At the DFT-HSE06 level, trigonal Pb3SrNb2O9 (P-3m1) (in the unit cell of Ba3SrNb2O9) shows a mean distance to the nearest neighbour of 2.102 Å and a mean distance from the Pb site to its first shell of neighbours of 2.851 Å. At the DFT-r2SCAN level, tetragonal ordered Hg0.2Zn0.8S (I-4) (ε_biax = +1.6% in the (001) plane, all other strains zero) shows a mean distance to the nearest neighbour of 2.382 Å, a shortest distance from Zn to its first shell of neighbours of 2.359 Å and a longest distance from Zn to its first shell of neighbours of 2.373 Å.